- Ru(CO)4* dissociation to Ru(CO)3* + CO* on CO-precovered Ru(0001) (3.9 CO nm⁻²), 1.02 nm² cell: harmonic transition-state theory on optB88-vdW//rev-vdW-DF2 (remark: the same calculation in rev-vdW-DF2 missed its lab check on clean surfaces' barriers; a ligand is bound by another atom than usual; an adsorbed state may be short-lived; the barrier may be far too high, as the top wasn't joined to the reactant; no saddle, as the path falls straight to the products; may be too fast, as any rise to the separated fragments isn't counted) log10 of the forward rate constant in s⁻¹ (200 °C) 11.6, log10 of the forward rate constant in s⁻¹ (300 °C) 12.1, log10 of the forward rate constant in s⁻¹ (400 °C) 12.4
- reaction Al(CH3CH(CH2)CH3)(hfac)* → Al(CH3CH(CH2)CH3)* + hfac* on Al/Cu-terminated θ-CuAl2(101), hfac: hexafluoroacetylacetonate: harmonic transition-state theory on optB88-vdW//rev-vdW-DF2 (remark: the same calculation in rev-vdW-DF2 missed its lab check on barriers; the saddle has no imaginary mode on a rigid slab) log10 of the forward rate constant in s⁻¹ (200 °C) -1.1, log10 of the forward rate constant in s⁻¹ (300 °C) 1.5, log10 of the forward rate constant in s⁻¹ (400 °C) 3.3